Computed values

According to r²SCAN, C14H14B2N2O12Pt (space group P-1) (at 3 GPa) has a calculated VBM–CBM gap of 1.6 eV.